| compound | space group | functional | remark | formation energy per atom [eV atom⁻¹] |
|---|---|---|---|---|
| ZrCoZn | Imma | DFT-PBEsol | - | -0.28 |
| CaLu2SbN | P4/mmm | SG4 | - | -1.01 |
| VPb2Br6 | C2/m | DFT (LDA) | - | -1.15 |
| Ti4MoWC4 | Pm | optB88-vdW | - | -0.71 |
| BaGaH5 | P2_1 | DFT-HSE06 | doubtful: it includes the strain energy of another functional's geometry | -0.30 |
| Hg4Zn2S3Se3 | P3m1 | DFT-HSE06 | - | -0.46 |
| InAlZn2 | P4/mmm | DFT-HSE06 | doubtful: it includes the strain energy of another functional's geometry | 0.10 |
| Ta2WNb2 | I4mm | mBEEF | doubtful: it includes the strain energy of another functional's geometry | -0.02 |
| AgTaWMo | Cmm2 | DFT-PBEsol | - | 0.23 |
| Hf3Zr3As3P2N | Cm | PET-OMAD-S (machine-learned potential) | - | -1.31 |
| CaMgYZn | P4mm | SOGGA | - | -0.17 |
| MgScAlO4 | R3m | r2SCAN+rVV10 | - | -3.48 |
| KNa2BN2 | I4/mmm | DFT-PBEsol | - | -0.55 |
| AlY2Sc | P4/mmm | DFT (LDA) | doubtful: it includes the strain energy of another functional's geometry | -0.16 |
| Y6InBiC2 | Fm-3m | BEEF-vdW | - | -0.60 |
| Ir3Ga2Al | P4/mmm | SCAN | - | -0.66 |